Computed values

r²SCAN predicts that L12 PtFe3 (space group Pm-3m) has a reflection dip wavelength λ_dip of 430 nm and a dip reflectance of 51 %.

r²SCAN gives CaZr2Ir3 (space group P4/mmm) a reflection dip wavelength λ_dip of 500 nm and a dip reflectance of 36 %.

r²SCAN predicts that Ga2Ir3Ti (space group P4/mmm) has a reflection dip wavelength λ_dip of 470 nm and a dip reflectance of 46 %.

r²SCAN predicts that In2Rh3La5 (space group I2_13) has a reflection dip wavelength λ_dip of 650 nm and a dip reflectance of 45 %.

r²SCAN gives SmGa6 (space group P4/nbm) a reflection dip wavelength λ_dip of 500 nm and a dip reflectance of 61 %.

r²SCAN gives AlCo2Fe2 (space group R-3m) a reflection dip wavelength λ_dip of 450 nm and a dip reflectance of 49 %.

r²SCAN gives Fe3YSi2 (space group P6/mmm) a reflection dip wavelength λ_dip of 510 nm and a dip reflectance of 46 %.

r²SCAN gives Sc2TlP (space group R-3m) a reflection dip wavelength λ_dip of 440 nm and a dip reflectance of 43 %.

r²SCAN predicts that ZrInS2 (space group R3m) has a reflection dip wavelength λ_dip of 630 nm and a dip reflectance of 15 %.

r²SCAN gives Sn6Mg5 (space group C2/m) a reflection dip wavelength λ_dip of 520 nm and a dip reflectance of 63 %.

r²SCAN predicts that Nb4SnB3 (space group P63/mmc) has a reflection dip wavelength λ_dip of 700 nm and a dip reflectance of 46 %.

r²SCAN gives SnCuHf (space group P6_3mc) a reflection dip wavelength λ_dip of 390 nm and a dip reflectance of 43 %.

r²SCAN gives NbRuBa2O6 (space group Fm-3m) a reflection dip wavelength λ_dip of 480 nm and a dip reflectance of 19 %.

r²SCAN predicts that Zn4Cu5Ta (space group P4/mmm) has a reflection dip wavelength λ_dip of 460 nm and a dip reflectance of 37 %.

r²SCAN gives PdRh2Hf3 (space group Cmmm) a reflection dip wavelength λ_dip of 460 nm and a dip reflectance of 28 %.

r²SCAN predicts that Ga6PtBa (space group P4/mmm) has a reflection dip wavelength λ_dip of 490 nm and a dip reflectance of 51 %.